Calculated properties

Fm-3m TaC(100) on Pbcm TlF(001)
functional: r²SCAN+rVV10
shortest distance across: 2.09 Å
interface dipole: 0.54 eV

P6/mmm YCu5(0001) grown on Fm-3m AcH2(111)
functional: r²SCAN+rVV10
work of separation: 2.00 J/m²
shortest distance across: 1.72 Å
contact potential: 2.33 eV

Nb(110) on LiF(110) (rock salt structure)
functional: r²SCAN+rVV10 with HSE06 band edges
electron barrier: 4.80 eV

P-3m1 CaMg2N2(10-11) grown on P-1 CaGe2O5(100)
functional: r²SCAN+rVV10
work of separation: 2.08 J/m²
shortest distance across: 1.79 Å
interface dipole: -2.40 eV

Pd(001) on CaCO3(10−14) (calcite structure)
functional: r²SCAN+rVV10
spacing: 2.06 Å

I-42d CuAlTe2(110) grown on I-42d CuGaTe2(110)
functional: r²SCAN+rVV10
valence offset (film less substrate): -0.22 eV

P4/mbm Mo3B2(100) on R-3m Bi(01-12)
functional: r²SCAN+rVV10
work of separation: 2.52 J/m²
shortest distance across: 2.54 Å
contact potential: -0.30 eV

film of TaRh3 on 3C-SiC(110)
functional: r²SCAN
interface energy: 2.05 J/m²

film of TiCu on 3C-SiC(110)
functional: r²SCAN with HSE06 band edges
remark: this method failed its lab check
electron barrier: 0.36 eV
hole barrier: 1.86 eV

Al0.7Ti0.3O1.65/GaN stack
functional: r²SCAN with hybrid band edges
remark: a learned potential made the glass
hole barrier: 1.265 eV

Cmcm CaTi2O4(001) grown on Pm-3n W(110)
functional: r²SCAN+rVV10
work of separation: 2.95 J/m²
shortest distance across: 2.02 Å
contact potential: -1.95 eV

Sn in the Rh matrix (T = 400 K)
functional: r²SCAN
free energy of segregation to grain boundaries: -0.482 eV
segregation energy at the deepest site: -0.615 eV
volume added per dissolved atom: 5.437 Å³

Ni(111) on Fe2P-type Pd2Si(10−11)
functional: r²SCAN+rVV10
spacing: 1.89 Å

Fm-3m PbS(100) grown on F-43m AlAs(110)
functional: r²SCAN+rVV10
work of separation: 0.62 J/m²
shortest distance across: 2.29 Å
interface dipole: -1.52 eV

P4/mmm TiAlN2(001) [rock salt (100)] on I-4 ZnGa2Se4(100)
functional: r²SCAN+rVV10
shortest distance across: 2.49 Å

F-43m AlSb(110) grown on P21/c SrNb2O6(010)
functional: r²SCAN+rVV10 with HSE06 band edges
valence offset (film less substrate): 3.56 eV
conduction offset (film less substrate): 0.60 eV

Si(111)/MoSi2(110) heterointerface with Te atoms occupying Si sites, 1.95×10¹⁴ cm⁻²
functional: r²SCAN
remark: the contact is strongly strained; a lone dopant may differ; an idealized interface; this method failed its lab check
energy relative to the main interface site (in place of Si, in the interior of MoSi2): 3.52 eV

I-4 InPS4(100) grown on I4mm Pb2ZrTiO6(110) [perovskite (100)]
functional: r²SCAN+rVV10 with HSE06 band edges
valence offset (film less substrate): -1.47 eV

film of TiAl3 on diamond(100)
functional: r²SCAN with HSE06 band edges
remark: this method failed its lab check
electron barrier: 3.64 eV
hole barrier: 1.65 eV

I-42d CuAlS2(101) grown on I-42d CuGaS2(101), fit 3
functional: r²SCAN+rVV10 with dielectric-dependent hybrid r²SCAN band edges
remark: this method missed its lab check
valence offset (film less substrate): -0.42 eV
conduction offset (film less substrate): 0.73 eV

R-3m KYS2(10-14) grown on I-42d MgSiAs2(001)
functional: r²SCAN+rVV10 with HSE06 band edges
valence offset (film less substrate): -1.62 eV
conduction offset (film less substrate): -0.13 eV

P42/mnm MgF2(100) grown on F-43m GaP(110)
functional: r²SCAN+rVV10
work of separation: 0.50 J/m²
shortest distance across: 1.95 Å
interface dipole: -0.53 eV

film of LaRu2 on diamond(100)
functional: r²SCAN with HSE06 band edges
remark: this method failed its lab check
electron barrier: 3.93 eV
hole barrier: 1.36 eV

film of NiP on ZnO(000-1)
functional: r²SCAN with HSE06 band edges
remark: this method failed its lab check
electron barrier: -0.05 eV
hole barrier: 2.55 eV

film of Ca3Au on CdTe(110)
functional: r²SCAN with HSE06 band edges
remark: this method failed its lab check
electron barrier: -0.29 eV
hole barrier: 1.53 eV

In0.8125Al0.1875As0.4375P0.5625/Al0.1875In0.8125P, coherently strained to (001)-oriented GaAs0.625Sb0.375
functional: HSE06 + SOC
electron barrier from the first layer into the second: 0.208 eV
hole barrier from the first layer into the second: 0.275 eV
computed first layer's gap: 1.314 eV
computed second layer's gap: 1.797 eV

ZrO2–Co3Mo interface
functional: r²SCAN
remark: a learned potential made the glass
work function of the parted electrode: 4.290 eV
unrelaxed work of separation: 2.280 J/m²

film of Mo3Os on H-terminated diamond(100)
functional: r²SCAN
interface energy: 3.19 J/m²

Cmcm BaPd(010) grown on Pnma BeAl2O4(010)
functional: r²SCAN+rVV10
remark: this method failed a lab check: work of separation
work of separation: 1.43 J/m²

Nb0.6Ge0.4O2.3/Si stack
functional: dielectric-dependent PBE0
remark: a learned potential made the glass; this method failed its lab check
computed insulator gap: 6.184 eV

P-4m2 Si3Ge(110) [diamond structure (100)] on Fm-3m NaH(100)
functional: r²SCAN+rVV10 with HSE06 band edges
valence offset (film less substrate): 3.04 eV
conduction offset (film less substrate): -1.03 eV

I-4 ZnGa2S4(100) on Cmc21 Zn2PN3(100)
functional: r²SCAN+rVV10
work of separation: 0.41 J/m²
shortest distance across: 2.46 Å
interface dipole: -0.75 eV